DFT results

Compound	Space group	Case	Theory	Calculated VBM–CBM gap [eV]	experiment
AgAs	P63/mmc	-	DFT-PBEsol	0.0	-
Ga4AlP5	Imm2	-	HSE06@PBE	2.3	-
FeCdO4	Imma	P = 9 GPa	DFT-PBEsol	0.2	-
SrCu2O2	I41/amd	-	revTPSS	1.8	band gap 3.2 eV (p-type)